DFT results

Nb₂MgBa₃O₉ (No. 164), T/K = 600 | r2SCAN | lattice thermal conductivity along the a axis 2.9 W/(m K) | lattice thermal conductivity κl in the b direction 2.9 W/(m K) | κ_lat (c axis) 2.6 W/(m K)
SnMgAsP (No. 9), T/K = 600 | r2SCAN+rVV10 | frequency at 50% cumulative lattice thermal conductivity for 100 nm grains 51 cm^-1 | frequency at 90% cumulative lattice thermal conductivity for 100 nm grains 140 cm^-1
Al₂CuYb (No. 166) | r2SCAN | F_vib(50 K) 33 meV atom⁻¹ | F_vib(100 K) 29 meV atom⁻¹ | F_vib(200 K) 11 meV atom⁻¹ | F_vib(298 K) -18 meV atom⁻¹ | F_vib(600 K) -150 meV atom⁻¹ | F_vib(1000 K) -384 meV atom⁻¹
CoNa₂Si₄O₁₀ (No. 2) | r2SCAN+U and HSE06 | wavenumber of the highest-lying longitudinal polar phonon 1186 cm^-1